We ran mTASK on orthorhombic strontium cadmium oxide Sr₂CdO₃ [Immm] and found that its mean electron mass is 0.42 m_e.
When rhombohedral magnesium bismuth zirconium oxide MgBi₂ZrO₆ [R3̄] is calculated with SCAN+rVV10, the mean electron mass is 0.49 m_e.
When Ge2BiInTe5 [Cm] is calculated with DFT (r2SCAN), the mean electron mass is 0.34 m_e.
We ran DFT (LDA) on tetragonal magnesium indium telluride MgIn₂Te₄ [P4̄2m] and found that its mean electron mass is 0.12 m_e.
We ran DFT (PBEsol) on LiCuGa2SeS3 [P1] and found that its mean electron mass is 0.19 m_e.
When monoclinic Mg₂Zn₄S₃Se₃ [P2/m] is calculated with EV93 (remark: doubtful: the gap is so narrow that the bands may be inverted), the mean electron mass is 0.25 m_e.
We ran HISS+SOC on monoclinic Ba₂Ca₂Ag₄As₃P [Cm] (remark: doubtful) and found that its mean electron mass is 0.56 m_e.
We ran optPBE-vdW on rhombohedral LuH₂Cl [R3̄m] and found that its mean electron mass is 0.76 m_e.